Simulation summary

Within DFT-r2SCAN, Mn-for-Mo substitution at the CSL interface of tetragonal MoSi₂(110) and TiN(111) (N-terminated) (lowest-energy site, one solute atom per 0.71 nm², 4:9 surface unit cell match, twist angle 0.1°, TiN strain 0.9% and 0.6%) (remark: an idealized interface, with no sites tried inside the TiN) is found to have a Voronoi polyhedral volume of the Mn solute atom of 13.4 Å3.